First-principles data

We ran r2SCAN on BiNbO4 (Cc) and found that its crystallographic density D<sub>x</sub> is 5.57 g/cm³, its decomposition energy ΔE<sub>d</sub> (compound minus competing phases) is 112 meV atom⁻¹ and its cohesive energy (E<sub>coh</sub>) is 5.54 eV per atom. When BiNbO4 (phase not stated) is measured, the density is 7.297 g/cm³ (from XRD lattice parameters).
We ran r2SCAN+rVV10 on Bi<sub>2</sub>AlO<sub>5</sub> (No. 26) and found that its crystallographic density D<sub>x</sub> is 8.24 g/cm³ and its cohesive energy (E<sub>coh</sub>) is 4.75 eV per atom.
We ran r2SCAN on MgBe6C2N2 (R3m) and found that its crystallographic density D<sub>x</sub> is 2.62 g/cm³, its decomposition energy ΔE<sub>d</sub> (compound minus competing phases) is 93 meV atom⁻¹ and its cohesive energy (E<sub>coh</sub>) is 5.10 eV per atom.
We ran r2SCAN+rVV10 on CaSc2SiSe6 (P-1) and found that its crystallographic density D<sub>x</sub> is 3.98 g/cm³ and its cohesive energy (E<sub>coh</sub>) is 4.77 eV per atom.
When SrFe2O5 (Pmc21) is calculated with r2SCAN+U, the crystallographic density D<sub>x</sub> is 4.04 g/cm³, the decomposition energy ΔE<sub>d</sub> (compound minus competing phases) is 276 meV atom⁻¹ and the electronic DOS g(E<sub>F</sub>) is 0.19 per eV per atom.
When Bi<sub>2</sub>CsMgMn (I-4m2, #119) is calculated with r2SCAN, the crystallographic density D<sub>x</sub> is 5.97 g/cm³, the decomposition energy ΔE<sub>d</sub> (compound minus competing phases) is 19 meV atom⁻¹, the cohesive energy (E<sub>coh</sub>) is 2.42 eV per atom and the electronic DOS g(E<sub>F</sub>) is 0.32 per eV per atom.
When Se<sub>4</sub>SiZr (Cmc2<sub>1</sub>, #36) is calculated with r2SCAN+rVV10, the crystallographic density D<sub>x</sub> is 5.04 g/cm³, the decomposition energy ΔE<sub>d</sub> (compound minus competing phases) is 119 meV atom⁻¹ and the cohesive energy (E<sub>coh</sub>) is 4.52 eV per atom.
When Zr2Ta8Mn9 (I4/mmm) is calculated with r2SCAN, the crystallographic density D<sub>x</sub> is 12.17 g/cm³, the decomposition energy ΔE<sub>d</sub> (compound minus competing phases) is 41 meV atom⁻¹, the cohesive energy (E<sub>coh</sub>) is 5.56 eV per atom and the electronic DOS g(E<sub>F</sub>) is 0.38 per eV per atom.
When BRu<sub>2</sub>V (P2<sub>1</sub>/c, #14) is calculated with r2SCAN, the crystallographic density D<sub>x</sub> is 9.48 g/cm³, the decomposition energy ΔE<sub>d</sub> (compound minus competing phases) is 88 meV atom⁻¹, the cohesive energy (E<sub>coh</sub>) is 6.23 eV per atom and the electronic DOS g(E<sub>F</sub>) is 0.68 per eV per atom.
We ran r2SCAN on AlBN2 (I-42d) and found that its crystallographic density D<sub>x</sub> is 3.43 g/cm³, its decomposition energy ΔE<sub>d</sub> (compound minus competing phases) is 275 meV atom⁻¹ and its cohesive energy (E<sub>coh</sub>) is 6.07 eV per atom.
We ran r2SCAN on Ca<sub>9</sub>N<sub>2</sub>Sb<sub>2</sub>Si (P-3m1, #164) and found that its crystallographic density D<sub>x</sub> is 3.17 g/cm³, its decomposition energy ΔE<sub>d</sub> (compound minus competing phases) is 20 meV atom⁻¹ and its cohesive energy (E<sub>coh</sub>) is 3.74 eV per atom.
When Cu<sub>6</sub>O<sub>8</sub>Th (Fm-3m, #225) is calculated with r2SCAN, the crystallographic density D<sub>x</sub> is 5.92 g/cm³, the decomposition energy ΔE<sub>d</sub> (compound minus competing phases) is 117 meV atom⁻¹ and the cohesive energy (E<sub>coh</sub>) is 4.81 eV per atom.
We ran r2SCAN on Y3N (P63/mcm) and found that its crystallographic density D<sub>x</sub> is 4.66 g/cm³, its decomposition energy ΔE<sub>d</sub> (compound minus competing phases) is 105 meV atom⁻¹, its cohesive energy (E<sub>coh</sub>) is 5.16 eV per atom and its electronic DOS g(E<sub>F</sub>) is 0.51 per eV per atom.
When CaCu (P6<sub>3</sub>/mmc, #194) (ISPIN = 1) is calculated with r2SCAN, the crystallographic density D<sub>x</sub> is 3.23 g/cm³, the cohesive energy (E<sub>coh</sub>) is 3.09 eV per atom and the electronic DOS g(E<sub>F</sub>) is 0.505 per eV per atom. Measurements on CaCu (α, Pnma) find a density of 3.52 g/cm³ (X-ray diffraction).
We ran r2SCAN on Co<sub>3</sub>Ni<sub>4</sub> (Immm, #71) and found that its crystallographic density D<sub>x</sub> is 9.20 g/cm³, its decomposition energy ΔE<sub>d</sub> (compound minus competing phases) is 9 meV atom⁻¹, its cohesive energy (E<sub>coh</sub>) is 4.70 eV per atom and its electronic DOS g(E<sub>F</sub>) is 0.66 per eV per atom.
We ran r2SCAN+rVV10 on GeO<sub>5</sub>W (Cc, #9) and found that its crystallographic density D<sub>x</sub> is 6.19 g/cm³, its decomposition energy ΔE<sub>d</sub> (compound minus competing phases) is 81 meV atom⁻¹ and its cohesive energy (E<sub>coh</sub>) is 5.88 eV per atom.
We ran r2SCAN on BHf<sub>2</sub> (Pmn2<sub>1</sub>, #31) and found that its crystallographic density D<sub>x</sub> is 12.66 g/cm³, its cohesive energy (E<sub>coh</sub>) is 6.83 eV per atom and its electronic DOS g(E<sub>F</sub>) is 0.426 per eV per atom.
We ran r2SCAN+rVV10 on Pb<sub>3</sub>S (I4/mmm, #139) and found that its crystallographic density D<sub>x</sub> is 9.11 g/cm³, its decomposition energy ΔE<sub>d</sub> (compound minus competing phases) is 213 meV atom⁻¹, its cohesive energy (E<sub>coh</sub>) is 3.22 eV per atom and its electronic DOS g(E<sub>F</sub>) is 0.55 per eV per atom.
When Ca<sub>2</sub>O<sub>5</sub>Ru (C2, #5) is calculated with r2SCAN, the crystallographic density D<sub>x</sub> is 4.52 g/cm³, the decomposition energy ΔE<sub>d</sub> (compound minus competing phases) is 47 meV atom⁻¹ and the cohesive energy (E<sub>coh</sub>) is 5.25 eV per atom.
When MgO<sub>4</sub>SnZr (P2<sub>1</sub>/c, #14) is calculated with r2SCAN+rVV10, the crystallographic density D<sub>x</sub> is 5.28 g/cm³, the decomposition energy ΔE<sub>d</sub> (compound minus competing phases) is 79 meV atom⁻¹ and the cohesive energy (E<sub>coh</sub>) is 6.07 eV per atom.
We ran r2SCAN+rVV10 on CuSn2Bi3 (P3) and found that its crystallographic density D<sub>x</sub> is 8.29 g/cm³ and its decomposition energy ΔE<sub>d</sub> (compound minus competing phases) is 35 meV atom⁻¹.
When InN<sub>5</sub>SiZr<sub>2</sub> (C2/c, #15) is calculated with r2SCAN, the crystallographic density D<sub>x</sub> is 5.93 g/cm³, the decomposition energy ΔE<sub>d</sub> (compound minus competing phases) is 118 meV atom⁻¹ and the cohesive energy (E<sub>coh</sub>) is 5.88 eV per atom.
When As<sub>2</sub>S<sub>2</sub>Te (P-1, #2) is calculated with r2SCAN+rVV10, the crystallographic density D<sub>x</sub> is 4.26 g/cm³, the decomposition energy ΔE<sub>d</sub> (compound minus competing phases) is 48 meV atom⁻¹ and the cohesive energy (E<sub>coh</sub>) is 3.04 eV per atom.
When O<sub>6</sub>SiV<sub>2</sub> (P2<sub>1</sub>/c, #14) is calculated with r2SCAN+U, the crystallographic density D<sub>x</sub> is 3.52 g/cm³ and the decomposition energy ΔE<sub>d</sub> (compound minus competing phases) is 153 meV atom⁻¹.